First-principles data

rutile titanium dioxide, Al substituting for Ti neighboring an O vacancy (Al_Ti–V_O), charge 0, spin 1/2, about C1 symmetry, nucleus: Ti with 6 O at 1.99 to 2.08 Å, with the most spin
functional: hybrid DFT (HSE06)
remark: hardly checked against measurements for such a metal; much of the isotropic part may be the PAW potential's error; the orbital term is left out, and may be large
isotropic HFCC of titanium-47: 30.9 MHz